## rhombohedral V2TaTiO6 in R3, W_V (site 1 of 2), 1 out of 8
rMS-RPBEl results
remark: doubtful: the average over energy may be far from the value at the Fermi level itself, and can even change the other way
DOS near EF (about ±0.4 eV): 0.297 states/eV per atom

## cubic InAgScY in F-43m, Ag_In (q = 0), 32 atoms per supercell, pure elements as reference
PBEsol results
defect formation energy: 0.60 eV

## monoclinic Au2CuTe4 in C2/m, (110) face, t_film = 7.9 Å
r²SCAN results
E_vac − EF: 5.00 eV

## rhombohedral AlLaO3, Hf_Al, 1 out of 8
HSE06 results
remark: doubtful: it includes the strain energy of another functional's geometry
substitutional energy: 1.95 eV